First-principles data

compound  space group  case  functional  remark  defect formation enthalpy ΔH_f [eV]
LaTa2Ru3  P4/mmm  neutral Ru interstitial, 24-atom cell, from the pure elements  MS-PBEl  doubtful: it includes the strain energy of another functional's geometry  3.9
sodium strontium tantalum oxide NaSr₂Ta₃O₉  P3̄m1  neutral Na on the Ta site (site 2 of 2), 30-atom cell, from the pure elements  LDA  doubtful: it includes the strain energy of another functional's geometry  1.4